Crystal  Symmetry  Case  Method  Result
CoPtPdNi  Cmmm  -  DFT-PBE  distance from palladium to the furthest atom in its first coordination sphere 2.806 Å
ordered MgGe₀.₅Si₀.₅O₃  R3  -  r2SCAN+D3(BJ)  calculated E_gap 5.13 eV
Pb8S3Se5  Pm  -  DFT-HSE06  calculated Eg (direct) 0.801 eV
HfVS₄  -  2D form, -0.8% in-plane uniaxial strain perpendicular to the shortest lattice vector  DFT-PBE  E_vac − EF 5.87 eV
H2YGaO4  Pm  -3% biaxial strain in the (001) plane, other dimensions held  HSEsol  calculated Eg (direct) 5.236 eV
CoZnRhO₄  P4₁22  -  PBE+U  largest local magnetic moment (spin contribution) 2.600 μB
ordered Si₂.₅Ge₀.₅N₄  Pm  -  PET-OMat-S (machine-learned potential)  formation enthalpy -0.97 eV atom⁻¹
Ti4CN3  Cmmm  -1% biaxial strain in the (100) plane  TPSS  average DOS within approximately ±0.2 eV of the Fermi level 0.355 states/eV per atom